Simulation summary

With r2SCAN+rVV10, we obtain for a short-circuited Ru(0001)/ZrO$_2$(111)/Ru(0001) capacitor with a polar Pca2_1 film (6 cation planes thick, hcp Ru strained to fit the film, abrupt single-domain model, polarization counted from cubic fluorite, polarized from bottom to top, with one O vacancy just above cation plane 1 from the bottom (by its place in the cubic fluorite), on a site that is threefold in the bulk, one per 46 Å², neutral cell, planes counted from the interface that the polarization points away from) (remark: not checked against measurements; the vacancy moved to another sort of site, and these values are for that one) an out-of-plane polar shift between the cation and anion sublattices at cation layer 1 of 0.16 Å, an out-of-plane polar shift between the cation and anion sublattices at cation layer 2 of 0.19 Å, an out-of-plane polar shift between the cation and anion sublattices at cation layer 3 of 0.19 Å, an out-of-plane polar shift between the cation and anion sublattices at cation layer 4 of 0.19 Å, an out-of-plane polar shift between the cation and anion sublattices at cation layer 5 of 0.19 Å and an out-of-plane polar shift between the cation and anion sublattices at cation layer 6 of 0.24 Å.